DFT results

| crystal | symmetry | system | functional | remark | result |
|---|---|---|---|---|---|
| La2PdO2 | I4/mmm | Gd at the La position, 1 of 10 replaced | TASK | - | M_tot per cell 7 Bohr magnetons; maximum spin magnetic moment on a single atom 6.758 Bohr magnetons |
| La6Ag5Al | - | slab model of the (010) surface, t_film ≈ 8 Å, surface ∥ parent {110}_cubic | HSE | - | density of states within about 0.2 eV of the Fermi energy 0.737 states/eV per atom |
| AlCl3 | - | Pb substituting for Al in a sheet, 1 in 8 | r²SCAN | - | M_tot per cell 1 Bohr magnetons; maximum spin magnetic moment on a single atom 0.212 Bohr magnetons |
| Y2C3N6 | C2/m | Mn substituting for Y, 12.5% Mn | HSE | - | calculated widest band gap in the vicinity of the Fermi level 1.994 eV; calculated occupied-unoccupied gap 1.334 eV; M_tot per cell 4 Bohr magnetons; maximum spin magnetic moment on a single atom 3.792 Bohr magnetons |
| Hg3AsPCl2 | P1 | - | PET-OMat-S (machine-learned potential) | doubtful: it includes the strain energy of another functional's geometry | mixing enthalpy with respect to P-1 Hg3As2Cl2 and P-1 Hg3P2Cl2 4.287 meV atom⁻¹ |
| (11-20)-oriented Hf4SnC2Se surface | P-6m2 | 5.0 Å thick | r²SCAN | - | ⟨dNN⟩ 2.353 Å; film thickness (nucleus to nucleus) 4.202 Å; smallest interatomic separation 2.154 Å |
| Zr3Ni4Bi2Sb2 | I-42m | - | r²SCAN | - | average electron effective mass 0.52 m_0 |
| Ca2CrPO7 | Cm | neutral interstitial F atom, cell size N_atoms = 33 | r²SCAN | - | greatest distance moved by any host atom 1.176 Å |